α-cristobalite SiO2(101) with 4.9 single silanols per nm², reaction O-SiH2(NEt2)* + H2O2 → O-SiH2(OOH)* + HNEt2 (co-reactant's ligand exchange; following O-H* + SiH2(NEt2)2 → O-SiH2(NEt2)* + HNEt2; the grafted Si is bonded to one O of the surface), 1.63 nm² cell by transition-state theory on HSE06-D3(BJ)//r2SCAN+rVV10 with a CCSD(T) cluster correction (remark: r2SCAN+rVV10 missed its lab check on barriers; other bonds change too) -> common logarithm of the reaction rate in s⁻¹ per open site under 1 Torr of reactant gas at 100 °C 3.0, common logarithm of the reaction rate in s⁻¹ per open site under 1 Torr of reactant gas at 200 °C 2.7, common logarithm of the reaction rate in s⁻¹ per open site under 1 Torr of reactant gas at 300 °C 2.5, common logarithm of the reaction rate in s⁻¹ per open site under 1 Torr of reactant gas at 400 °C 2.4, base-10 logarithm of the forward reaction rate constant (s⁻¹) from the adsorbed complex at 100 °C 6.7, base-10 logarithm of the forward reaction rate constant (s⁻¹) from the adsorbed complex at 200 °C 8.0